We ran optB88-vdW//rev-vdW-DF2 on the reaction Ru(Cp)* → Ru(cyclo[CCHCHCHCH])* + H* on Ru(0001) precovered with 3.9 N per nm² (1.02 nm² cell) (remark: the same calculation in rev-vdW-DF2 missed its lab check on clean surfaces' barriers; the layer rearranges into a higher form than its reference, and a lower one may exist; the search may have missed a lower arrangement of the layer; it binds differently on the clean surface) and found that its ΔΔE_TS (covered − clean, each vs. gas phase) is 0.19 eV.